Computed values

gas-phase DI channel e⁻ + NbH4 → 2e⁻ + NbH3⁺ + H by r2SCAN-D4//ωB97X-D3(BJ) (remark: not checked against measurements) → minimum energy thermochemically required for the reaction at 0 K 10.81 eV
am-HfO2 with 6.7 F per nm² of surface, reaction Hf* + 4 F* + 3 H(Me2amd)(g) → Hf vacancy + HfF(Me2amd)3(g) + 3 HF(g) (Me2amd = N,N'-dimethylacetamidinate) at a top Hf atom (originally bonded to 5 F and 1 O), surface area of 1.19 nm² per cell by ωB97M-V//r2SCAN+rVV10 (remark: r2SCAN+rVV10 missed its lab check on which materials etch; one patch of a glass that a learned potential made; the surface is metastable, as it has a lower form) → energy of the overall reaction per atom removed 5.58 eV
non-crystalline In–Ga–Zn oxide with [In]:[Ga]:[Zn] = 2:3:1, Ga atom (with a share of the trapped electrons; neighbours O at 1.83, 1.87 and 1.90 Å; nearest metal Ga at 2.59 Å; 1.48 Å from the defect) at an O vacancy (charge 0; the missing O was bonded to 1 In and 2 Ga; nearest metals Ga at 1.5 Å, Ga at 1.5 Å, In at 2.3 Å, Ga at 2.7 Å and Ga at 3.5 Å) by r2SCAN (remark: a learned potential made the glass) → increase in s-electron count within the atomic sphere relative to the same atom without the defect 0.06
free pair of neutral hydrogen and mercury atoms, most stable electronic state found within the spin-unrestricted approach by scalar-relativistic r2SCAN → expectation value of the total spin-squared operator S² at r = 0.7 Å 0.75, expectation value of the total spin-squared operator S² at r = 0.8 Å 0.75, expectation value of the total spin-squared operator S² at r = 0.9 Å 0.75, expectation value of the total spin-squared operator S² at r = 1 Å 0.75, expectation value of the total spin-squared operator S² at r = 1.1 Å 0.75, expectation value of the total spin-squared operator S² at r = 1.2 Å 0.75
an adatom of O on free-standing monolayer WS2 (2H) under 2% biaxial compression by HSE06 (remark: not checked against measurements) → ΔHf(q = 0) vs O2 gas -0.15 eV
NH2/NH-terminated amorphous Si3N4 (4.3 NH2/nm², 4.3 NH/nm²), reaction [C4H11O3Si]* + Mo(CO)6 → [C4H11O3Si]Mo(CO)5* + CO at a full inhibitor layer of butyltrihydroxysilane (bound by Si(nBu)(OH)3 + NH2* → SiC4H11O3* + NH3; 3.4 per nm²), A = 1.16 nm² per cell by HSE06-D3(BJ)//r2SCAN+rVV10 (remark: not checked against measurements; its edge-sharing tetrahedra may be unusually reactive; one patch of a glass that a learned potential made; the separated products may be too high; the slab has a lower form) → reaction energy from the separated reactants to the separated products 1.21 eV
gaseous IrI(CO)3, name: tricarbonyliodoiridium by ωB97M-V without VV10//ωB97X-D3(BJ) → dipole moment 2.40 D
amorphous In2O3, O atom (bonded to 4 In; 2.56 Å from the defect) at an O vacancy holding two H (charge +2; as one H on metal and a hydroxyl; the missing O was bonded to 4 In; nearest metals In at 2.1 Å, In at 2.5 Å, In at 2.8 Å, In at 2.9 Å and In at 3.5 Å) by r2SCAN (remark: not checked against measurements; a learned potential made the glass; without the cell's charged background, about 0.2 eV higher per unit of positive charge; with the core hole its sign may differ) → ΔEB(O 1s, initial state) with respect to the pristine-film O average 0.39 eV, initial-state O 1s core-level binding energy shift relative to the same atom in the defect-free structure 0.32 eV